rhombohedral perovskite AlLaO3, point defect Ta_{i} | r2SCAN (remark: this charge state isn't settled) | closest tantalum–oxygen distance, charge state +2 1.93 Å | closest tantalum–oxygen distance, charge state +1 2.03 Å | closest tantalum–oxygen distance, charge state 0 2.04 Å | closest tantalum–oxygen distance, charge state -1 2.11 Å
MgAl2O4 spinel [Fd-3m], Ta on Mg's site | r2SCAN | closest tantalum–oxygen distance, charge state -1 1.95 Å | displacement of Ta from the lattice site in charge state -1 0.40 Å